At the r2SCAN level, the (331) surface plane of Ag2Ta2O7 in Fd-3m shows a surface formation energy of 0.98 J m-2.
At the r²SCAN+rVV10 level, the (100) surface plane of VO(NO3)3 in P2_1/c shows a surface formation energy of 0.10 J m-2.
At the r2SCAN level, the (101) surface of W2Al3Si in C2221 shows a surface formation energy of 2.19 J m-2.
At the r2SCAN level, the (211) surface plane of ZrInAl2 in I4/mmm shows a surface formation energy of 1.31 J m-2.